First-principles data

r2SCAN+rVV10 run on CaScSb (space group I4/mmm) finished: calculated E_gap = 0.0 eV